Mg3ZrPt2(110) surface [#26], 7.4 Å film by r2SCAN meta-GGA -> electronic DOS in a window of about ±0.2 eV centered on the Fermi energy 0.579 states/eV per atom
TaSn2S6 [#12], isolated sheet, 2 layers by BEEF-vdW -> electronic DOS in a window of about ±0.2 eV centered on the Fermi energy 0.188 states/eV per atom
V3Mo(001) surface [#63], 4.3 Å film by HSE06 hybrid DFT -> electronic DOS in a window of about ±0.2 eV centered on the Fermi energy 0.829 states/eV per atom
B2 AlY(110) surface, 7.6 Å film by r2SCAN meta-GGA -> electronic DOS in a window of about ±0.2 eV centered on the Fermi energy 0.933 states/eV per atom
Hf4BiAsP2 [P-6m2], (11-20) surface, 3.7 Å film by HSE06 hybrid DFT -> electronic DOS in a window of about ±0.2 eV centered on the Fermi energy 0.376 states/eV per atom
Pd5Cu2Sb [I4/mmm], (100) surface, 4.0 Å film by r2SCAN meta-GGA (remark: doubtful) -> electronic DOS in a window of about ±0.2 eV centered on the Fermi energy 0.606 states/eV per atom
YHfCu4(110) surface [#123], 9.4 Å film by HSE12s -> electronic DOS in a window of about ±0.2 eV centered on the Fermi energy 0.542 states/eV per atom
Ir8Pd(001) surface [#139], 5.7 Å film by r2SCAN meta-GGA (remark: doubtful) -> electronic DOS in a window of about ±0.2 eV centered on the Fermi energy 1.362 states/eV per atom
MgRhSb [F-43m], (110) surface, 13.1 Å film by HISS -> electronic DOS in a window of about ±0.2 eV centered on the Fermi energy 0.433 states/eV per atom
InBi [P-6m2], (11-20) surface, 8.6 Å film by AM05 (remark: doubtful) -> electronic DOS in a window of about ±0.2 eV centered on the Fermi energy 0.523 states/eV per atom
NiCuSn6(11-20) surface [#148], 9.3 Å film by DFT (PBEsol) (remark: doubtful) -> electronic DOS in a window of about ±0.2 eV centered on the Fermi energy 0.372 states/eV per atom
YCo2BGe(100) surface [#107], 3.7 Å film by HSE06 hybrid DFT (remark: doubtful) -> electronic DOS in a window of about ±0.2 eV centered on the Fermi energy 0.303 states/eV per atom
MgYAl4 [#71] by r2SCAN meta-GGA -> electronic DOS in a window of about ±0.2 eV centered on the Fermi energy 0.341 states/eV per atom
Fe5Ir4 [I4/mmm], (110) surface, 11.0 Å film by DFT (PBEsol) -> electronic DOS in a window of about ±0.2 eV centered on the Fermi energy 1.419 states/eV per atom, DOS spin polarization near EF -5.98 %, highest spin moment of any atom 2.651 Bohr magnetons
Sc4Pt2CuZn [#166] by r²SCAN+SOC -> electronic DOS in a window of about ±0.2 eV centered on the Fermi energy 0.544 states/eV per atom
Hf2Zr2N3 [C2/m], (110) surface, 9.2 Å film by r²SCAN+D3(BJ)-ATM -> electronic DOS in a window of about ±0.2 eV centered on the Fermi energy 0.524 states/eV per atom